Calculated properties

- SrPt3Rh4O12 (No. 204): HSE06 calculated E_gap 0.00 eV